GGA-PBE run on Fe₂Ni₂O (space group Cmmm) finished: electronic density of states near the Fermi level (within about 0.2 eV) = 0.676 states/eV per atom, spin polarization near EF = -57.39 %, max. atomic spin moment ms = 2.939 μB
PBE+D3(BJ) run on AuGaSeTe (space group P-6m2), on the lattice of InGaSeTe finished: average distance from each atom to its closest neighbor = 2.571 Å, avg. NN distance at the Au site (4 neighbors) = 2.658 Å
PET-OMAD-S+D3(BJ) (machine-learned potential) run on Sc₂GaAl₃N₆ (space group P3m1) finished: heat of formation = -1.49 eV per atom
Stillinger-Weber (force field) run on wurtzite CdTe (space group P6₃mc) finished: modulus of rigidity (Hill average) = 19.95 GPa, aggregate Young's modulus Y (VRH) = 51.77 GPa, stiffness matrix element C11 = 70.60 GPa, stiffness matrix element C12 = 30.37 GPa, stiffness matrix element C13 = 26.96 GPa, stiffness matrix element C33 = 74.10 GPa; vs experiment: CdTe (F-43m): shear modulus = 14.2 GPa, Young's modulus = 36.5 GPa
HSE06@PBE run on B2AlP2Sb (space group P3m1) finished: theoretical lowest direct band-gap energy E_dir = 1.576 eV
GGA-PBE run on RuCoIrTiSi₈ (space group Pmm2) finished: electronic density of states near the Fermi level (within about 0.4 eV) = 0.275 states/eV per atom
r²SCAN run on Hf₃Zr₃N₄O₆ (space group Cm), +2.25% shear strain between [001] and [100] finished: CBM effective mass = 1.18 m₀
PW91 run on BaSc2HfO6 (space group P4/mmm) (remark: doubtful: it includes the strain energy of another functional's geometry) finished: heat of formation = -2.90 eV per atom